Crystal, Case, Functional, Remark, N 1s XPS binding energy referred to the vacuum level of the surface before adsorption and calibrated to a single measured peak [eV], N 1s BE shift from the substrate signal [eV], Initial-state N 1s chemical shift referenced to the substrate signal [eV], Final-state contribution to the N 1s core-level shift relative to the substrate peak [eV]
NH₂/NH-terminated β-Si₃N₄(0001) with 6.0 NH₂ nm⁻² and 6.0 NH nm⁻², "surface N atom (bonded to H and Si, and to Si of the adsorbate; accepting an H bond from N, donating an H bond to N; level with the adsorbate-free surface's top heavy atom) beside the adsorbed product of the step N-SiH(NMe2)2* + NH3 → N-SiH(NH2)(NMe2)* + HNMe2 (earlier: SiH(NMe2)3 binds at N-H and loses NMe2 as HNMe2), coverage 0.67 per nm²", r²SCAN ΔSCF on r²SCAN+rVV10 geometries, "its lab check passed, but had no case like this; the product may have lower forms", 401.15, 0.73, 0.30, 0.43